{"compound": "marcasite-type NiSe2", "space_group": "Pnnm", "system": "(100) surface, 7.3 Å film", "method": "MACE-MPA-0 (machine-learned potential)", "specific surface energy [J/m²]": 0.68}
{"compound": "Sr4Mg3(101) surface", "space_group": "I4/mmm, No. 139", "system": "8.1 Å thick film", "method": "GGA-PBEsol", "specific surface energy [J/m²]": 0.53}
{"compound": "PtAg2Cu3(11-20) surface", "space_group": "R3m, No. 160", "system": "4.1 Å thick film", "method": "PET-OMat-S (machine-learned potential)", "specific surface energy [J/m²]": 1.33}
{"compound": "Fe3Sn", "space_group": "P63/mmc", "system": "(10-10) surface, 9.3 Å film", "method": "HSE06", "remark": "doubtful: it includes the strain energy of another functional's geometry", "specific surface energy [J/m²]": 1.07}